Formula & Space group & Method & Mean Bader atomic volume of yttrium [Å³] & Mean Bader atomic volume of gold [Å³] & Mean Bader atomic volume of indium [Å³] \\
\hline
YAu$_6$In$_2$ & C2/m, monoclinic & r2SCAN meta-GGA & 13.7 & 21.6 & 16.8 \\